DFT results

MgO, boron–fluorine complex (B_Mg–F_O), charge -1, C1 but nearly Cs symmetry
functional: PBEsol at r²SCAN's lattice
bond length r(B–O) in the defect centre: 1.426 Å
average F–Mg bond length over 2 bonds to the defect F: 1.907 Å